Calculated properties

1. Cd2Sn2AsSb3 in #5: PET-MAD-S 1.6 (machine-learned potential) lowest zone-center optical phonon frequency (negative if imaginary) 40.27 cm⁻¹